With r2SCAN on HSE06 geometries, we obtain for the Mg<sub>Zn</sub>-Cu<sub>Zn</sub> associate in wurtzite zinc(II) oxide [P6<sub>3</sub>mc] (charge +1, spin 1, about C1 symmetry, nucleus: Zn with 4 O at 1.95 to 2.04 Å, 3.29 Å from the atom with the most spin) (remark: the isotropic part lacks core polarization) a ⁶⁷Zn Fermi contact parameter a of -4.25 MHz and an axial component (A∥ − A<sub>iso</sub>)/2 of the ⁶⁷Zn hyperfine tensor of -0.58 MHz.
With r2SCAN on HSE06 geometries, we obtain for the Zn<sub>Ga</sub>-Mg<sub>Ga</sub> associate in monoclinic gallium(III) oxide (charge -1, spin 1/2, on the Ga site with 4 O at a mean 1.84 Å and the Ga site with 6 O at a mean 2.00 Å, about C1 symmetry, nucleus: Zn with 4 O at 1.89 to 1.99 Å, part of the defect, 1.99 Å from the atom with the most spin) (remark: the isotropic part lacks core polarization) a ⁶⁷Zn Fermi contact parameter a of -14.1 MHz and an axial component (A∥ − A<sub>iso</sub>)/2 of the ⁶⁷Zn hyperfine tensor of -2.51 MHz.